{"compound": "BeAg₂GeS₄", "space_group": "Pc", "system": "point defect Ga_Ge", "method": "r2SCAN, against HSE06's band edges", "defect's donor level, below the conduction-band bottom [eV]": 2.59, "dopant acceptor level above the valence-band top [eV]": 0.13, "defect's deepest level, from the nearer band edge [eV]": 0.13}
{"compound": "MgCu₂GeTe₄", "space_group": "I4̄", "system": "point defect Hᵢ", "method": "r2SCAN, against HSE06's band edges", "defect's donor level, below the conduction-band bottom [eV]": 0.12, "defect's acceptor level, above the valence-band top [eV]": 0.53, "defect's deepest level, from the nearer band edge [eV]": 0.12, "formation energy of interstitial H⁺ at the valence-band top [eV]": 1.29}
{"compound": "IrLaO₃", "space_group": "Pnma", "system": "point defect Hᵢ", "method": "r2SCAN, against HSE06's band edges", "defect's donor level, below the conduction-band bottom [eV]": 1.14, "defect's deepest level, from the nearer band edge [eV]": 1.14, "defect's acceptor level, above the valence-band top [eV]": 1.16, "formation energy of interstitial H⁺ at the valence-band top [eV]": 0.87}
{"compound": "Al₃Zn₂Cd₂Cu₃Te₈Se₂", "space_group": "C2", "system": "point defect Hᵢ", "method": "r2SCAN, against HSE06's band edges", "defect's donor level, below the conduction-band bottom [eV]": 0.95, "defect's acceptor level, above the valence-band top [eV]": 0.66, "defect's deepest level, from the nearer band edge [eV]": 0.66, "formation energy of interstitial H⁺ at the valence-band top [eV]": 1.19}
{"compound": "Al₂InSb₃", "space_group": "P6₃mc", "system": "point defect Hᵢ", "method": "r2SCAN+rVV10, against HSE06's band edges", "defect's donor level, below the conduction-band bottom [eV]": 1.14, "defect's acceptor level, above the valence-band top [eV]": 0.21, "defect's deepest level, from the nearer band edge [eV]": 0.21, "formation energy of interstitial H⁺ at the valence-band top [eV]": 1.62}
{"compound": "SrCa2O3", "space_group": "P-3m1", "system": "interstitial Ru", "method": "r2SCAN, against HSE06's band edges", "defect's donor level, below the conduction-band bottom [eV]": 2.06, "defect's acceptor level, above the valence-band top [eV]": 3.87, "defect's deepest level, from the nearer band edge [eV]": 2.40}
{"compound": "AgCuSiSe3", "space_group": "Cc", "system": "interstitial H", "method": "r2SCAN+rVV10, against HSE06's band edges", "defect's donor level, below the conduction-band bottom [eV]": 0.79, "defect's acceptor level, above the valence-band top [eV]": 0.56, "defect's deepest level, from the nearer band edge [eV]": 0.56, "formation energy of interstitial H⁺ at the valence-band top [eV]": 0.91}
{"compound": "CuBiOS", "space_group": "P4/nmm", "system": "point defect Hᵢ", "method": "r2SCAN, against HSE06's band edges", "defect's donor level, below the conduction-band bottom [eV]": 0.28, "defect's acceptor level, above the valence-band top [eV]": 1.15, "defect's deepest level, from the nearer band edge [eV]": 0.28, "formation energy of interstitial H⁺ at the valence-band top [eV]": 0.95}
{"compound": "GaBe₂HgCuTe₅", "space_group": "C222₁", "system": "point defect Hᵢ", "method": "r2SCAN+rVV10, against HSE06's band edges", "defect's donor level, below the conduction-band bottom [eV]": 0.96, "defect's acceptor level, above the valence-band top [eV]": 0.52, "defect's deepest level, from the nearer band edge [eV]": 0.52, "formation energy of interstitial H⁺ at the valence-band top [eV]": 1.43}
{"compound": "Li4In6Se11", "space_group": "C2", "system": "As on Se's site", "method": "r2SCAN+rVV10, against HSE06's band edges", "defect's donor level, below the conduction-band bottom [eV]": 1.07, "defect's acceptor level, above the valence-band top [eV]": 1.58, "defect's deepest level, from the nearer band edge [eV]": 0.98, "peak energy of the acceptor's emission [eV]": 1.22, "defect's classical barrier to capture [eV]": 1.03}
{"compound": "Y₃SbO₇", "space_group": "Cmcm", "system": "point defect Clᵢ", "method": "r2SCAN, against HSE06's band edges", "defect's donor level, below the conduction-band bottom [eV]": 3.38, "defect's acceptor level, above the valence-band top [eV]": 1.84, "defect's deepest level, from the nearer band edge [eV]": 1.84}
{"compound": "SnAlAgSe₄", "space_group": "I4̄", "system": "point defect Be_Al", "method": "r2SCAN, against HSE06's band edges", "defect's donor level, below the conduction-band bottom [eV]": 1.67, "defect's acceptor level, above the valence-band top [eV]": 0.37, "defect's deepest level, from the nearer band edge [eV]": 0.37, "peak energy of the acceptor's emission [eV]": 1.74, "defect's classical barrier to capture [eV]": 9.55}
{"compound": "BeLiSb", "space_group": "P6₃mc", "system": "point defect Hᵢ", "method": "r2SCAN, against HSE06's band edges", "defect's donor level, below the conduction-band bottom [eV]": 1.20, "defect's deepest level, from the nearer band edge [eV]": 0.32, "defect's acceptor level, above the valence-band top [eV]": 0.32, "formation energy of interstitial H⁺ at the valence-band top [eV]": 1.82}
{"compound": "CaTl₂Se₂", "space_group": "R3̄m", "system": "point defect Hᵢ", "method": "r2SCAN+rVV10, against HSE06's band edges", "defect's donor level, below the conduction-band bottom [eV]": 1.13, "defect's acceptor level, above the valence-band top [eV]": 0.19, "defect's deepest level, from the nearer band edge [eV]": 0.19, "formation energy of interstitial H⁺ at the valence-band top [eV]": 1.77}
{"compound": "InI", "space_group": "Pnma", "system": "interstitial H", "method": "r2SCAN, against HSE06's band edges", "remark": "relaxed again to a volume 10% larger than its try's", "defect's donor level, below the conduction-band bottom [eV]": 0.61, "defect's acceptor level, above the valence-band top [eV]": 1.24, "defect's deepest level, from the nearer band edge [eV]": 0.61, "formation energy of interstitial H⁺ at the valence-band top [eV]": 0.56}
{"compound": "HgCu₃TeI₃", "space_group": "R3m", "system": "point defect Hᵢ", "method": "r2SCAN, against HSE06's band edges", "defect's donor level, below the conduction-band bottom [eV]": 0.28, "defect's acceptor level, above the valence-band top [eV]": 0.84, "defect's deepest level, from the nearer band edge [eV]": 0.28, "formation energy of interstitial H⁺ at the valence-band top [eV]": 0.95}
{"compound": "Be₂ZnHgTe₄", "space_group": "P222₁", "system": "point defect Hᵢ", "method": "r2SCAN+rVV10, against HSE06's band edges", "defect's donor level, below the conduction-band bottom [eV]": 1.26, "defect's acceptor level, above the valence-band top [eV]": 0.85, "defect's deepest level, from the nearer band edge [eV]": 0.85, "formation energy of interstitial H⁺ at the valence-band top [eV]": 1.21}
{"compound": "TeSe", "space_group": "P3₂21", "system": "point defect Hᵢ", "method": "r2SCAN+rVV10, against HSE06's band edges", "remark": "relaxed again to a volume 9% larger than its try's", "defect's donor level, below the conduction-band bottom [eV]": 0.36, "defect's acceptor level, above the valence-band top [eV]": 0.67, "defect's deepest level, from the nearer band edge [eV]": 0.36, "formation energy of interstitial H⁺ at the valence-band top [eV]": 1.05}
{"compound": "MgCaO₂", "space_group": "Pmmn", "system": "point defect Cuᵢ", "method": "r2SCAN, against HSE06's band edges", "defect's donor level, below the conduction-band bottom [eV]": 0.68, "defect's deepest level, from the nearer band edge [eV]": 1.26, "defect's acceptor level, above the valence-band top [eV]": 5.28}
{"compound": "SiSbAs", "space_group": "Pbam", "system": "point defect Hᵢ", "method": "r2SCAN+rVV10, against HSE06's band edges", "defect's donor level, below the conduction-band bottom [eV]": 0.60, "defect's acceptor level, above the valence-band top [eV]": 0.53, "defect's deepest level, from the nearer band edge [eV]": 0.53, "formation energy of interstitial H⁺ at the valence-band top [eV]": 1.06}
{"compound": "alpha-AgSbS₂", "space_group": "C2/c", "system": "point defect Pd_Ag", "method": "r2SCAN+rVV10, against HSE06's band edges", "defect's donor level, below the conduction-band bottom [eV]": 1.04, "defect's acceptor level, above the valence-band top [eV]": 1.22, "defect's deepest level, from the nearer band edge [eV]": 0.95, "peak energy of the acceptor's emission [eV]": 0.57, "defect's classical barrier to capture [eV]": 0.18}
{"compound": "GaZn₂PN₄", "space_group": "I4̄", "system": "point defect Cu_Ga", "method": "r2SCAN, against HSE06's band edges", "defect's donor level, below the conduction-band bottom [eV]": 3.08, "depth of Cu's deepest level [eV]": 1.55, "defect's acceptor level, above the valence-band top [eV]": 1.55}
{"compound": "AgPHSF", "space_group": "P2₁/c", "system": "point defect Pd_Ag", "method": "r2SCAN, against HSE06's band edges", "defect's donor level, below the conduction-band bottom [eV]": 2.32, "defect's acceptor level, above the valence-band top [eV]": 1.26, "defect's deepest level, from the nearer band edge [eV]": 1.26, "peak energy of the acceptor's emission [eV]": 1.10, "defect's classical barrier to capture [eV]": 0.31}
{"compound": "Cu₂SiSe₃", "space_group": "Cmc2₁", "system": "point defect Hᵢ", "method": "r2SCAN+rVV10, against HSE06's band edges", "defect's donor level, below the conduction-band bottom [eV]": 1.24, "defect's acceptor level, above the valence-band top [eV]": 0.50, "defect's deepest level, from the nearer band edge [eV]": 0.50, "formation energy of interstitial H⁺ at the valence-band top [eV]": 1.14}
{"compound": "Sn₄Al₇Mg₄Na₁₅O₃₀", "space_group": "C2", "system": "point defect F_O", "method": "a hydrogen-like model (on r2SCAN's band mass)", "remark": "a hydrogen-like estimate", "defect's donor level, below the conduction-band bottom [eV]": 0.08, "defect's deepest level, from the nearer band edge [eV]": 0.08}
{"compound": "half-Heusler PtTiGe", "system": "point defect Hᵢ", "method": "r2SCAN, against HSE06's band edges", "defect's donor level, below the conduction-band bottom [eV]": 0.65, "defect's acceptor level, above the valence-band top [eV]": 0.97, "defect's deepest level, from the nearer band edge [eV]": 0.65}
{"compound": "SnGe₄O₉", "space_group": "C2", "system": "point defect Cuᵢ", "method": "r2SCAN, against HSE06's band edges", "defect's donor level, below the conduction-band bottom [eV]": 1.87, "defect's deepest level, from the nearer band edge [eV]": 1.87, "defect's acceptor level, above the valence-band top [eV]": 2.80}
{"compound": "Zn₂Cu₂Ge₃I₁₂", "space_group": "P1̄", "system": "point defect Ga_Ge", "method": "r2SCAN+rVV10, against HSE06's band edges", "defect's donor level, below the conduction-band bottom [eV]": 1.67, "defect's acceptor level, above the valence-band top [eV]": 1.01, "defect's deepest level, from the nearer band edge [eV]": 1.01}
{"compound": "TaBO₄", "space_group": "I4₁/amd", "system": "point defect Cuᵢ", "method": "r2SCAN, against HSE06's band edges", "defect's donor level, below the conduction-band bottom [eV]": 0.57, "defect's deepest level, from the nearer band edge [eV]": 2.07}
{"compound": "IrSiTe3", "space_group": "R-3", "system": "interstitial H", "method": "r2SCAN+rVV10, against HSE06's band edges", "remark": "relaxed again to a c axis 7% longer than its try's", "defect's donor level, below the conduction-band bottom [eV]": 0.92, "defect's acceptor level, above the valence-band top [eV]": 0.55, "defect's deepest level, from the nearer band edge [eV]": 0.55, "formation energy of interstitial H⁺ at the valence-band top [eV]": 1.16}
{"compound": "Pd₃Cs₂Te₄", "space_group": "Fmmm", "system": "point defect Hᵢ", "method": "r2SCAN+rVV10, against HSE06's band edges", "defect's donor level, below the conduction-band bottom [eV]": 0.53, "defect's deepest level, from the nearer band edge [eV]": 0.53, "formation energy of interstitial H⁺ at the valence-band top [eV]": 1.11}
{"compound": "kesterite Cu2ZnSiS4", "space_group": "I-4", "system": "interstitial H", "method": "r2SCAN, against HSE06's band edges", "defect's donor level, below the conduction-band bottom [eV]": 1.60, "defect's acceptor level, above the valence-band top [eV]": 1.38, "defect's deepest level, from the nearer band edge [eV]": 1.38, "formation energy of interstitial H⁺ at the valence-band top [eV]": 0.79}